| compound | case | method | remark | result |
|---|---|---|---|---|
| one CO molecule on a defect-free, unsupported hexagonal SiO2 bilayer membrane | at the vdW adsorption minimum | HSE06-D3(BJ) on r²SCAN+rVV10 geometries | - | computed band gap at Γ for a periodic sheet of 84 atoms 7.35 eV |
| AbC BcA-stacked parallel PtSe2-on-SnS2 heterobilayer | anion positions in capital letters, lowest plane first, strained to remove the lattice mismatch | HSE06 on r²SCAN+rVV10 geometries | not checked against measurements | Γ-point valence band edge referenced to the upper vacuum level -6.058 eV; contribution of layer 1 from the bottom to the valence band maximum 0.00 %; contribution of layer 2 from the bottom to the valence band maximum 100 %; conduction band minimum at M relative to the top vacuum level -4.982 eV; fraction of the CBM state localized on layer 1 from the bottom 98 %; fraction of the CBM state localized on layer 2 from the bottom 2 % |
| bare Cu(111) | reaction Hf(NEtMe)4 → C12H31HfN4* + H* (by C-H scission; Hf(NEtMe)4 = tetrakis(ethylmethylamido)hafnium) at a full inhibitor layer of butanethiol (bound by BuSH → C4H9S* + ½ H2; 6.1 per nm²), 1.48 nm² cell, gas at 10 Pa | transition-state theory on r²SCAN+rVV10 | not checked against measurements; a surface atom is drawn up, over an unknown barrier; from a constrained structure, not a true saddle; with estimated vibrations | Arrhenius activation energy at 250 °C, relative to the adsorbed state 3.29 eV; base-10 logarithm of the Arrhenius A factor for reaction from the adsorbed precursor state in s⁻¹ at 250 °C 12.4; log10 of the first-order rate constant for reaction of the adsorbed species, in s⁻¹, at 250 °C -19.2; log10 γ (γ = reaction probability per collision) at 250 °C -35.2 |
| a-InGaZnO4 at a low density of 4.75 g/cm³ | O atom (bonded to 1 In and 2 Ga; 1.83 Å from the defect) at an O vacancy (charge +2; the missing O was bonded to 2 In and 1 Ga; nearest metals Ga at 1.7 Å, In at 2.5 Å, In at 2.7 Å, Zn at 3.1 Å and In at 3.4 Å) | r2SCAN meta-GGA | such values missed their lab check; a learned potential made the glass | ¹⁷O C_Q 5.77 MHz; quadrupolar asymmetry parameter η_Q 0.75 |